Computed values

Crystal & Space group & System & Theory & Remark & Result \\
\hline
H2InCl5 & P1 & - & DFT (LDA) & doubtful: it includes the strain energy of another functional's geometry & E$_{f}$ -0.93 eV per atom \\
VIn3O6 & R3 & spins ferromagnetic & DFT-r2SCAN & doubtful: the average over energy may be far from the value at the Fermi level itself, and can even change the other way & D(E) averaged from about 0.4 eV below to about 0.4 eV above E$_{F}$ 0.196 states/eV per atom \\
CsVBr$_{6}$ & F$\bar{4}$3m & - & DFT-HSE06 & - & photon energy at which the absorption coefficient reaches 10 μm⁻¹ 1.912 eV; n at 193 nm 0.575; 193 nm extinction coefficient 0.797 \\
CrRh$_{4}$CoAl$_{2}$ & P4/mmm & - & DFT-r2SCAN & - & net magnetization 0.63 μB/atom \\